DFT results

Crystal & Space group & Functional & Remark & Result \\
\hline
NiNb$_3$S$_6$ & P6$_3$22 & r2SCAN meta-GGA & - & maximum local magnetic moment 1.22 μ_B; magnetization 0.00 T; spin polarization ratio at the Fermi energy (absolute value) 0.00 %; energy advantage of parallel spin alignment over the best alternative arrangement -10 meV per magnetic atom \\
MnSn$_2$O$_6$ & P4$_2$/mnm & r2SCAN meta-GGA & - & maximum local magnetic moment 2.55 μ_B; magnetization 0.35 T; energy advantage of parallel spin alignment over the best alternative arrangement 3 meV per magnetic atom \\
beta-iron(II) molybdate & - & r2SCAN+U+rVV10 & - & maximum local magnetic moment 3.45 μ_B; magnetization 0.00 T; energy advantage of parallel spin alignment over the best alternative arrangement -1 meV per magnetic atom \\
Fe3Ir2 & C2/m & r2SCAN meta-GGA & - & maximum local magnetic moment 3.03 μ_B; magnetization 0.00 T; spin polarization ratio at the Fermi energy (absolute value) 0.00 %; energy advantage of parallel spin alignment over the best alternative arrangement -83 meV per magnetic atom \\
MnNi5 & C2/m & r2SCAN meta-GGA & - & maximum local magnetic moment 3.52 μ_B; magnetization 1.24 T; spin polarization ratio at the Fermi energy (absolute value) 61 %; energy advantage of parallel spin alignment over the best alternative arrangement 44.7 meV per magnetic atom \\
V$_2$SiO$_5$ & P$\bar{1}$ & HSE06 hybrid DFT & the magnetic order is undecided & maximum local magnetic moment 1.54 μ_B; magnetization 0.00 T; energy advantage of parallel spin alignment over the best alternative arrangement -41 meV per magnetic atom \\
Mn$_3$PaO$_6$ & P1 & r2SCAN meta-GGA & the magnetic order is undecided & maximum local magnetic moment 4.14 μ_B; magnetization 0.57 T \\
ZrFeCo & Imma & r2SCAN meta-GGA & - & maximum local magnetic moment 2.56 μ_B; magnetization 0.75 T; spin polarization ratio at the Fermi energy (absolute value) 14 %; energy advantage of parallel spin alignment over the best alternative arrangement 35 meV per magnetic atom \\